[ωB97M-V/SMD//B3LYP-D4] the aqueous oxidation of the Ge-Si bond of Ge(OSiH3)3-SiH3 (a cluster model of SiGe under its native oxide) by HO2⁻, 3 further explicit waters, etchant at 1 mol/L, multistep oxidation (remark: this method missed its lab check; another path, with a much lower barrier, may be taken instead; ωB97M-V's barriers for Ge and SiGe are far above those from measured etch rates): gas-phase electronic part of the Gibbs energy barrier at 25 °C = 87.7 kJ/mol, continuum solvation part of the Gibbs energy barrier at 25 °C = -14.8 kJ/mol, zero-point part of the Gibbs energy barrier at 25 °C = -7.8 kJ/mol, thermal enthalpy part of the Gibbs energy barrier at 25 °C = 0.7 kJ/mol, entropic (-TΔS) part of the Gibbs energy barrier at 25 °C = -0.7 kJ/mol
[ωB97M-V/SMD//B3LYP-D4] Si–N bond cleavage in the silicon nitride cluster model SiH(OH)2-NHSiH3 by two HF molecules in aqueous solution, 3 further explicit waters, etchant at 1 mol/L, its parts already together, associative path (remark: this method missed its lab check; ωB97M-V's Si-N barriers are far below those from measured etch rates): gas-phase electronic part of the Gibbs energy barrier at 25 °C = 20.8 kJ/mol, continuum solvation part of the Gibbs energy barrier at 25 °C = -43.1 kJ/mol, zero-point part of the Gibbs energy barrier at 25 °C = 13.4 kJ/mol, thermal enthalpy part of the Gibbs energy barrier at 25 °C = -1.8 kJ/mol, entropic (-TΔS) part of the Gibbs energy barrier at 25 °C = 56.7 kJ/mol